We ran HSE12s on a 2D slab of V2Sn3Se10 (vanadium tin selenide) in C2/m, no. 12 (number of layers: 2) and found that its maximum local spin moment is 1.892 Bohr magnetons. When CsK2RhO2 (cesium potassium rhodium oxide) in I4/mmm, no. 139 is calculated with r2SCAN meta-GGA, the maximum local spin moment is 1.180 Bohr magnetons. When the (100) surface of Cs4RuO4 (cesium ruthenium oxide) in I4/m, no. 87 (17.0 Å thin film) is calculated with r²SCAN+D3(BJ) (remark: not the ground state), the maximum local spin moment is 1.142 Bohr magnetons. We ran DFT-LDA on CrMoF6 (chromium molybdenum fluoride) in R-3, no. 148 and found that its maximum local spin moment is 2.909 Bohr magnetons. We ran HSE06 hybrid DFT on scheelite-type EuMoO4 and found that its maximum local spin moment is 6.760 Bohr magnetons. When layered perovskite K2NiF4 is calculated with LDA+U+SOC (remark: not the ground state), the maximum local spin moment is 1.845 Bohr magnetons and the magnitude of the largest atomic orbital magnetic moment is 0.315 Bohr magnetons. As measured, it has an ordered moment of 2 μB (K2NiF4 type, for Ni). When LiCrSe2 (lithium chromium selenide) in P-3m1, no. 164 is calculated with LDA+U, the maximum local spin moment is 3.287 Bohr magnetons. When the (100) surface of RbGdTe4 (rubidium gadolinium telluride) in P4/nbm, no. 125 (6.8 Å thin film) is calculated with HSE06 hybrid DFT, the maximum local spin moment is 6.907 Bohr magnetons. We ran BEEF-vdW on Cu15IrAl16O32 (copper iridium aluminum oxide) in R-3m, no. 166 (remark: doubtful: the moment doesn't fit the electron count, so bands are partly filled on this k-mesh) and found that its maximum local spin moment is 0.771 Bohr magnetons. When a film with its surfaces parallel to the (001) planes of Pb2RuBiO6 (lead ruthenium bismuth oxide) (thickness ≈ 8 Å, indices referred to the ordered cell, Sn substituted for the outermost Pb) is calculated with HISS, the maximum local spin moment is 1.601 Bohr magnetons. When RbHoS2 (rubidium holmium sulfide) in R-3m, no. 166 is calculated with HLE16 (remark: not the ground state), the maximum local spin moment is 3.338 Bohr magnetons. When Mg4Zn2CoNiF16 in P-1, no. 2 is calculated with DFT (PBEsol), the maximum local spin moment is 2.623 Bohr magnetons and the mixing energy relative to Mg2ZnCoF8 and Mg2ZnNiF8 in the P-1 structure is 0.246 meV/atom.